DFT results

Formula & Symmetry & System & Functional & Remark & Result \\
\hline
RhAl & Pm$\bar{3}$m, cubic & F$_{\mathrm{i}}$, lowest-energy site, F coordinated by 2 Al, F from HF with H$_{2}$ released & r2SCAN+rVV10 on rescaled r2SCAN geometries & not checked against measurements & solution energy E$_{sol}$ excluding zero-point energy 3.66 eV; solution energy with zero-point vibrational energy (ZPVE) evaluated at the r2SCAN level 3.61 eV \\
gas-phase reaction Zr(NMe2)3(StBu) → Zr(NMe2)3(SH) + Me2C=CH2 & - & - & transition-state theory on ωB97M-V & not checked against measurements & common logarithm of the unimolecular rate coefficient in the high-pressure limit (s⁻¹), 200 °C -11.0; common logarithm of the unimolecular rate coefficient in the high-pressure limit (s⁻¹), 300 °C -6.6; common logarithm of the unimolecular rate coefficient in the high-pressure limit (s⁻¹), 400 °C -3.5 \\
gas-phase reaction Mo(NEtMe)6 → Mo(NEtMe)5 + NEtMe & - & - & ωB97M(2)//PBE0-D3(BJ) & not checked against measurements; the functionals disagree widely & bond strength as the dissociation enthalpy at T = 298 K 183.8 kJ/mol \\
hydroxylated m-HfO$_{2}$($\bar{1}$11) (2.3 terminal OH and 2.3 μ-OH per nm²) & - & band of the bend of OH bonded to Hf (one mode per cell) at the reacting site before the step O-H* + SiMe3Cl → O-SiMe3* + HCl, A$_{cell}$ = 1.3 nm² & DFT-PBEsol & not checked against measurements; rough, from few k-points & per-cell infrared absorption intensity summed over x and y in the surface plane 86 km/mol \\
gas-phase reaction Co(iPr-amd)2 → Co(iPr-amd)(CH3) + CH3CH(CH3)NC(CH3)NCHCH3 & - & iPr-amd: N,N'-diisopropylacetamidinate & rev-vdW-DF2//PBE0-D3(BJ) & the same calculation in ωB97M-V missed its lab check on main-group barriers; the saddle lies below the separated products & Eyring activation enthalpy at 298 K (single step) 186.6 kJ/mol \\
Si$_{0.5}$Ge$_{0.5}$(100)-p(2×2) (bare surface, buckled dimers) & - & reaction Si2H6 → SiH2(SiH3)* + H*, slab cell with a surface area of 1.22 nm² & optB88-vdW//r2SCAN+rVV10 & not checked against measurements; one random arrangement of the alloy & reaction energy to the adsorbed products, relative to the separated reactants -1.61 eV \\
m-ZrO$_{2}$ & - & V$_{\mathrm{O}}$-H$_{\mathrm{i}}$ associate, charge 0, at a 3-fold site of O, C1 symmetry, local vibrational mode: the 2nd highest of 2 & RPBE at r2SCAN's lattice & the H fills the vacancy & harmonic wavenumber ν̃ 1095 cm⁻¹ \\
C & Fd$\bar{3}$m, cubic & Cu$_{\mathrm{C}}$, spin magnetic moments of 2 and 3 μB in charge states +1 and 0, respectively & DFT-r2SCAN & the spin is unsure; such values missed their lab check & structural relaxation energy of the q = +1 state from the atomic positions of the q = 0 state 0.13 eV; S (q = +1, from the q = 0 geometry) 2.7; effective phonon energy ħΩ in charge state +1, along the +1/0 configuration coordinate 47 meV; structural relaxation energy of the q = 0 state from the atomic positions of the q = +1 state 0.15 eV; S (q = 0, from the q = +1 geometry) 3.0; effective phonon energy ħΩ in charge state 0, along the +1/0 configuration coordinate 48 meV \\
CH4 adsorbed on Hf/N-terminated HfN(100) & - & - & RPBE//rev-vdW-DF2 & the same calculation in rev-vdW-DF2 missed its lab check; the program warned about an electronic state & binding energy to the surface (negative if bound) 0.14 eV \\
aqueous-phase hydrolytic cleavage of the Si–F bond of Si(OH)$_{2}$F-F with H$_{3}$O⁺ as the acid & - & with 3 extra explicit water molecules and 1 M etchant, via an associative route other than the lowest route identified & LC-ωPBE-D3(BJ)/SMD//B3LYP-D4 & this method missed its lab check; probably too high, as the hydronium must stay beside the bond & largest free energy barrier at 25 °C measured from the reactants or any preceding minimum 90.8 kJ/mol \\
amorphous mixed oxide of indium, gallium and zinc in the atomic proportions 1:2:1 & - & In atom (neighbours O at 2.07, 2.11, 2.13, 2.16 and 2.20 Å; nearest metal Zn at 2.97 Å; 4.69 Å from the defect) at an O vacancy (charge +1; the missing O was bonded to 2 Ga and 1 Zn; nearest metals Zn at 1.8 Å, Ga at 1.8 Å, Ga at 2.9 Å, Ga at 3.2 Å and Ga at 3.2 Å) & HSE06 on r2SCAN geometries & not checked against measurements; a learned potential made the glass; this method's Ga and In couplings were 30 to 70% too small in two measured radicals; the isotropic part lacks core polarization; this form is never the stable one in HSE06 & isotropic ¹¹⁵In HFCC 52.4 MHz; ¹¹⁵In A-tensor principal value (smallest by absolute value) 49.3 MHz; principal hyperfine parameter A$_{ii}$ of ¹¹⁵In (second largest in magnitude) 49.6 MHz; principal value of A(¹¹⁵In) with the largest magnitude 58.3 MHz \\
AlN & - & O$_{\mathrm{N}}$, charge -1, atom: O with 3 Al at 1.74 to 1.83 Å, part of the defect & PBEsol ΔSCF on r2SCAN geometries & such values missed their lab check & O 1s core-level shift with respect to O_N in the +1 charge state -3.23 eV \\
gas-phase ion-pair formation e⁻ + GaF3(NHMe2) → GaF2(NHMe2)⁺ + F⁻ + e⁻ & - & - & ωB97M-V//ωB97X-D3(BJ) & not checked against measurements & thermodynamic threshold energy at 0 K 9.13 eV \\
gaseous (2,4-dimethylpentadienyl)(ethylcyclopentadienyl)ruthenium (Ru(EtCp)(dmpd)) & - & C atom (bonded to 2 H, C and Ru; one of 2 alike), free gas-phase molecule & r2SCAN+rVV10 & - & distance from C to its nearest bonded H neighbour 1.08 angstrom; longest C–H bond length 1.09 angstrom; d(C–C) 1.43 angstrom; d(C–Ru) 2.16 angstrom \\
gaseous Mo(allyl)(CO) & - & name: (allyl)(carbonyl)molybdenum & ωB97M-V//ωB97X-D3(BJ) & a ground state's spin is unsure & change in electronic energy from doublet to quartet 0.00 eV; electronic energy of the sextet relative to the doublet 0.24 eV \\
Ni(cyclo[C(CHCH3)CHCHCHCH]) adsorbed on Al/Ni-terminated NiAl(110) & - & - & optB88-vdW//rev-vdW-DF2 & the same calculation in rev-vdW-DF2 missed its lab check & formation energy relative to Ni(s), CH$_{4}$(g) and H$_{2}$(g) 6.76 eV \\